{"formula": "WSO6", "case": "sheet", "xc": "DFT-PBEsol", "average nearest-neighbor distance ⟨dNN⟩ [Å]": 1.717, "thickness d from the bottommost to the topmost atom [Å]": 6.866, "unit-cell edge length a [Å]": 3.547, "unit-cell edge length b [Å]": 3.550, "d_avg (S site to first-shell neighbours) [Å]": 1.419}
{"formula": "CuScAsCl", "sg": "#160", "case": "in the unit cell of CuAlAsCl", "xc": "r2SCAN+rVV10", "remark": "doubtful", "⟨vF⟩ [10⁵ m/s]": 3.379}
{"formula": "AlB7N8", "sg": "#8", "case": "at 2 gigapascals", "xc": "PET-OMAD-S+D3(BJ) (machine-learned potential)", "mean atomic volume [Å³ per atom]": 9.0}
{"formula": "trigonal Ge2Sb2Te5", "xc": "rev-vdW-DF2", "unit-cell edge length a [Å]": 4.276, "c-axis length [Å]": 17.13, "calculated density [g cm⁻³]": 6.285, "average nearest-neighbor distance ⟨dNN⟩ [Å]": 3.002, "d_min(Te–first shell) [Å]": 2.987, "longest Te–X distance (X = first-shell neighbor) [Å]": 3.193, "expt.": "a = 4.225 Å (trigonal), density 6.441 g/cm³ (trigonal, X-ray density)"}
{"formula": "NiZnMn4O8", "sg": "#12", "xc": "DFT-r2SCAN", "max. atomic spin moment ms [μ_B]": 3.800}
{"formula": "Rb2GeSe3", "sg": "#12", "case": "ε_biax = +3% in the (001) plane", "xc": "DFT (LDA)", "remark": "doubtful", "directionally averaged hole effective mass (harmonic mean) [m0]": 1.913}
{"formula": "ordered Ga0.5Al0.5P", "sg": "#160", "case": "at 3 gigapascals", "xc": "DFT-PBEsol", "remark": "without LO-TO splitting", "ω_max(Γ) [cm^-1]": 456}
{"formula": "TaSnS2Se2", "case": "sheet, -0.8% biaxial strain in its plane", "xc": "DFT-PBE", "work function Φ [eV]": 5.35}
{"formula": "Al3GaO6", "sg": "Cm", "case": "-3% biaxial strain in the (010) plane", "xc": "PET-MAD-S 1.6 (machine-learned potential)", "mean atomic volume [Å³ per atom]": 9.3}
{"formula": "SiC", "sg": "#156", "xc": "PW91", "electronic density of states near the Fermi level (within about 0.4 eV) [states/eV per atom]": 0.223}
{"formula": "Zr4VCr2N7", "sg": "C2/m", "xc": "MACE-MPA-0 (machine-learned potential)", "remark": "without LO-TO splitting", "ω_max(Γ) [cm^-1]": 538}
{"formula": "ZrTi2VSi8", "sg": "#25", "xc": "DFT-r2SCAN", "mean atomic volume [Å³ per atom]": 14.5}